cubic BaSrHgSn (space group F-43m, cubic) by r²SCAN => shear modulus of elasticity 21 GPa, elastic modulus (E) 51 GPa
monoclinic CsZnInTe3 (space group C2/c, monoclinic) by r²SCAN => bulk elastic modulus 22 GPa
orthorhombic HfSnO4 (space group Cmmm, orthorhombic), temperature: 300 by HSE => c-axis κl at T = 300 K obtained by solving the BTE at the HSE06 level 48.54 W m⁻¹ K⁻¹
orthorhombic MgCd2Sb6 (space group F222, orthorhombic) by r²SCAN+rVV10 => bulk elastic modulus 35 GPa